Computed values

Task: estimate the PET-OMat-S (machine-learned potential) result for KLi2BP2 (space group I4/mmm).
Answer: V/N 20.8 A^3/atom